## (2×1)-reconstructed Si(100) carrying one H on every dimer atom, etch step (*Si)2(*SiH)SiH + NH3(g) → (*Si)(*SiH)SiH(NH2) + *SiH (NH3 breaking the Si-Si back bond), 1.18 nm² surface cell
ωB97M-V//r²SCAN+rVV10 with a CCSD(T) cluster correction results
remark: r2SCAN+rVV10 missed its lab check on barriers; a higher saddle may lie on the way
E_a from the adsorbed state: 1.70 eV
relative energy of the transition state, with the separated reactants as zero: 1.42 eV
barrier height for the reverse reaction: 1.10 eV
largest cumulative energy rise between any state and a later one on the reaction pathway: 1.70 eV